{"formula": "low-density a-InGaZnO₄ model with ρ = 4.75 g·cm⁻³", "case": "O atom (neighbours Ga at 1.83 Å (which has 4 O), Zn at 2.03 Å (4 O), In at 2.17 Å (5 O)), non-defective cell, melt-quench realization 7, spectrum broadened by 1 eV, photon energies calibrated using the experimental ZnO peak", "xc": "LAK with a full core hole on r2SCAN geometries", "remark": "such values missed their lab check; a learned potential made the glass", "O K-edge absorption onset at a cross section of 0.25 Mb [eV]": 531.77, "center of gravity of the O K-edge absorption from 528 to 548 eV [eV]": 538.47, "oxygen K-shell absorption peak energy E_p (only peak) [eV]": 533.8}
{"formula": "amorphous 2:1:3 indium-gallium-zinc oxide", "case": "O atom (of a hydroxyl; neighbours Zn at 1.98 Å (which has 4 O), Zn at 2.00 Å (4 O), Zn at 2.09 Å (4 O); H at 1.022 Å; 1.02 Å from the defect) at interstitial H (charge +1; as a hydroxyl; nearest metals Zn at 2.3 Å, Zn at 2.3 Å, Zn at 2.7 Å, Zn at 2.7 Å and Ga at 2.8 Å), 1 eV broadening, energies calibrated against the measured ZnO peak", "xc": "r2SCAN with half a core hole", "remark": "such values missed their lab check; a learned potential made the glass", "O K-edge absorption onset at a cross section of 0.25 Mb [eV]": 533.27, "center of gravity of the O K-edge absorption from 528 to 548 eV [eV]": 540.43, "O K-edge XAS peak position (1st of 2 peaks) [eV]": 536.5, "energy of the 2nd of 2 maxima in the oxygen K-edge X-ray absorption spectrum [eV]": 541.9}
{"formula": "amorphous ternary oxide containing indium and zinc in a mole ratio of 5 to 1", "case": "O atom (neighbours Zn at 1.98 Å (which has 4 O), In at 2.08 Å (5 O), In at 2.15 Å (6 O)), non-defective cell, melt-quench realization 3, spectrum broadened by 1 eV, photon energies calibrated using the experimental ZnO peak", "xc": "LAK with a full core hole on r2SCAN geometries", "remark": "such values missed their lab check; a learned potential made the glass", "O K-edge absorption onset at a cross section of 0.25 Mb [eV]": 531.22, "center of gravity of the O K-edge absorption from 528 to 548 eV [eV]": 538.29, "O K-edge XAS peak position (1st of 3 peaks) [eV]": 533.4, "energy of the 2nd of 3 maxima in the oxygen K-edge X-ray absorption spectrum [eV]": 536.8, "position of the 3rd of 3 oxygen K-edge X-ray absorption peaks [eV]": 545.6}
{"formula": "amorphous Ga-Zn oxide (Ga:Zn = 5:1)", "case": "O atom (neighbours Ga at 1.82 Å (which has 4 O), Ga at 1.86 Å (3 O), Zn at 1.95 Å (3 O); 2.93 Å from the defect) at an O vacancy (charge 0; the missing O was bonded to 3 Ga; nearest metals Ga at 1.4 Å, Ga at 1.6 Å, Ga at 2.6 Å, Ga at 3.3 Å and Ga at 3.3 Å), 1 eV broadening, energy scale calibrated to ZnO's measured peak", "xc": "LAK with a full core hole on r2SCAN geometries", "remark": "such values missed their lab check; a learned potential made the glass; includes a lasting rearrangement of the glass", "O K-edge absorption onset at a cross section of 0.25 Mb [eV]": 532.65, "center of gravity of the O K-edge absorption from 528 to 548 eV [eV]": 538.76, "O K-edge XAS peak position (1st of 3 peaks) [eV]": 534.3, "energy of the 2nd of 3 maxima in the oxygen K-edge X-ray absorption spectrum [eV]": 536.9, "position of the 3rd of 3 oxygen K-edge X-ray absorption peaks [eV]": 541.6}
{"formula": "amorphous Ga-Zn oxide (Ga:Zn = 1:2)", "case": "O atom (neighbours Ga at 1.91 Å (which has 4 O), Ga at 1.94 Å (5 O), Ga at 2.02 Å (4 O), Zn at 2.35 Å (4 O)), defect-free, quenched sample 7, rearranged to a lower form, 1 eV broadening, energy scale calibrated to ZnO's measured peak", "xc": "r2SCAN with half a core hole", "remark": "such values missed their lab check; a learned potential made the glass", "O K-edge absorption onset at a cross section of 0.25 Mb [eV]": 532.80, "center of gravity of the O K-edge absorption from 528 to 548 eV [eV]": 538.98, "O K-edge XAS peak position (1st of 3 peaks) [eV]": 535.2, "energy of the 2nd of 3 maxima in the oxygen K-edge X-ray absorption spectrum [eV]": 537.7, "position of the 3rd of 3 oxygen K-edge X-ray absorption peaks [eV]": 547.3}
{"formula": "amorphous ternary oxide containing gallium and zinc in a mole ratio of 1 to 5", "case": "O atom (neighbours Zn at 1.93 Å (which has 4 O), Zn at 1.97 Å (4 O), Zn at 2.02 Å (4 O), Zn at 2.05 Å (4 O)), non-defective cell, melt-quench realization 2, spectrum broadened by 1 eV, photon energies calibrated using the experimental ZnO peak", "xc": "r2SCAN with a full core hole", "remark": "such values missed their lab check; a learned potential made the glass", "O K-edge absorption onset at a cross section of 0.25 Mb [eV]": 532.32, "center of gravity of the O K-edge absorption from 528 to 548 eV [eV]": 538.31, "O K-edge XAS peak position (1st of 2 peaks) [eV]": 535.2, "energy of the 2nd of 2 maxima in the oxygen K-edge X-ray absorption spectrum [eV]": 544.1}
{"formula": "amorphous ternary oxide containing indium and gallium in a mole ratio of 2 to 1", "case": "O atom (neighbours Ga at 1.89 Å (which has 5 O), Ga at 1.98 Å (5 O), In at 2.12 Å (5 O)), non-defective cell, melt-quench realization 6, spectrum broadened by 1 eV, photon energies calibrated using the experimental ZnO peak", "xc": "r2SCAN with half a core hole", "remark": "such values missed their lab check; a learned potential made the glass", "O K-edge absorption onset at a cross section of 0.25 Mb [eV]": 532.39, "center of gravity of the O K-edge absorption from 528 to 548 eV [eV]": 538.98, "O K-edge XAS peak position (1st of 2 peaks) [eV]": 534.2, "energy of the 2nd of 2 maxima in the oxygen K-edge X-ray absorption spectrum [eV]": 538.4}
{"formula": "amorphous In-Ga oxide (In:Ga = 1:5)", "case": "O atom (neighbours Ga at 1.83 Å (which has 4 O), Ga at 1.84 Å (5 O), Ga at 2.02 Å (5 O)), defect-free, quenched sample 4, 1 eV broadening, energy scale calibrated to ZnO's measured peak", "xc": "LAK with a full core hole on r2SCAN geometries", "remark": "such values missed their lab check; a learned potential made the glass", "O K-edge absorption onset at a cross section of 0.25 Mb [eV]": 532.17, "center of gravity of the O K-edge absorption from 528 to 548 eV [eV]": 538.97, "O K-edge XAS peak position (1st of 3 peaks) [eV]": 533.8, "energy of the 2nd of 3 maxima in the oxygen K-edge X-ray absorption spectrum [eV]": 539.1, "position of the 3rd of 3 oxygen K-edge X-ray absorption peaks [eV]": 544.7}
{"formula": "amorphous 1:4:1 indium-gallium-zinc oxide", "case": "O atom (of a hydroxyl; neighbours Ga at 1.87 Å (which has 5 O), Ga at 1.98 Å (5 O); H at 0.964 Å; 0.96 Å from the defect) at interstitial H (charge +1; as a hydroxyl; nearest metals Ga at 2.5 Å, Ga at 2.5 Å, Ga at 2.8 Å, Ga at 2.8 Å and In at 3.0 Å), 1 eV broadening, energies calibrated against the measured ZnO peak", "xc": "LAK with a full core hole on r2SCAN geometries", "remark": "such values missed their lab check; a learned potential made the glass", "O K-edge absorption onset at a cross section of 0.25 Mb [eV]": 533.77, "center of gravity of the O K-edge absorption from 528 to 548 eV [eV]": 539.33, "O K-edge XAS peak position (1st of 2 peaks) [eV]": 536.6, "energy of the 2nd of 2 maxima in the oxygen K-edge X-ray absorption spectrum [eV]": 542.1}
{"formula": "amorphous In-Zn oxide (In:Zn = 2:1)", "case": "O atom (neighbours Zn at 2.04 Å (which has 4 O), In at 2.14 Å (6 O), In at 2.15 Å (5 O), In at 2.17 Å (5 O)), defect-free, quenched sample 5, 1 eV broadening, energy scale calibrated to ZnO's measured peak", "xc": "r2SCAN with half a core hole", "remark": "such values missed their lab check; a learned potential made the glass", "O K-edge absorption onset at a cross section of 0.25 Mb [eV]": 531.53, "center of gravity of the O K-edge absorption from 528 to 548 eV [eV]": 538.85, "O K-edge XAS peak position (1st of 4 peaks) [eV]": 533.3, "energy of the 2nd of 4 maxima in the oxygen K-edge X-ray absorption spectrum [eV]": 535.1, "position of the 3rd of 4 oxygen K-edge X-ray absorption peaks [eV]": 540.5, "O K-edge XAS peak position (4th of 4 peaks) [eV]": 547.1}
{"formula": "amorphous ternary oxide containing indium and gallium in a mole ratio of 1 to 2", "case": "O atom (neighbours Ga at 1.88 Å (which has 4 O), Ga at 1.88 Å (5 O), In at 2.20 Å (5 O); 2.26 Å from the defect) at an O vacancy (charge +2; the missing O was bonded to 2 In and 2 Ga; nearest metals In at 2.0 Å, Ga at 2.3 Å, Ga at 2.4 Å, In at 2.5 Å and In at 3.5 Å), 1 eV broadening, energies calibrated against the measured ZnO peak", "xc": "r2SCAN with a full core hole", "remark": "such values missed their lab check; a learned potential made the glass", "O K-edge absorption onset at a cross section of 0.25 Mb [eV]": 532.16, "center of gravity of the O K-edge absorption from 528 to 548 eV [eV]": 538.99, "O K-edge XAS peak position (1st of 4 peaks) [eV]": 534.2, "energy of the 2nd of 4 maxima in the oxygen K-edge X-ray absorption spectrum [eV]": 535.9, "position of the 3rd of 4 oxygen K-edge X-ray absorption peaks [eV]": 538.9, "O K-edge XAS peak position (4th of 4 peaks) [eV]": 544.9}
{"formula": "amorphous 4:1:1 indium-gallium-zinc oxide", "case": "O atom (neighbours In at 2.09 Å (which has 4 O), In at 2.14 Å (5 O), In at 2.19 Å (5 O), In at 2.29 Å (6 O); 2.28 Å from the defect) at an O vacancy (charge +2; the missing O was bonded to 4 In; nearest metals In at 2.2 Å, In at 2.4 Å, In at 2.5 Å, In at 2.7 Å and In at 3.6 Å), 1 eV broadening, energies calibrated against the measured ZnO peak", "xc": "r2SCAN with a full core hole", "remark": "such values missed their lab check; a learned potential made the glass", "O K-edge absorption onset at a cross section of 0.25 Mb [eV]": 531.84, "center of gravity of the O K-edge absorption from 528 to 548 eV [eV]": 538.34, "O K-edge XAS peak position (1st of 2 peaks) [eV]": 533.6, "energy of the 2nd of 2 maxima in the oxygen K-edge X-ray absorption spectrum [eV]": 540.1}